DFT results

## tungsten sulfide WS3 (No. 191)
vdW-DF-C09 results
remark: doubtful: it includes the strain energy of another functional's geometry
energy difference ΔE with respect to the P4/nmm phase: -6.79 meV per atom

## iron selenide FeSe (No. 225)
LDA results
remark: not the ground state; doubtful: it includes the strain energy of another functional's geometry
energy difference ΔE with respect to the P4/nmm phase: 478.1 meV per atom

## rhombohedral YOF (R-3m), started as R-3m
LDA results
remark: doubtful: it includes the strain energy of another functional's geometry
energy difference ΔE with respect to the P4/nmm phase: -22.40 meV per atom